Computed values

PBEsol gives orthorhombic Au7AgCuSn3 (Imm2) (-2.4% uniaxial deformation along [010]) a volume of 17.9 Å³ per atom. vdW-DF3-opt1 gives tetragonal TaCu2Al5 (I4/mmm) (under 6 GPa pressure) a volume of 13.8 Å³ per atom.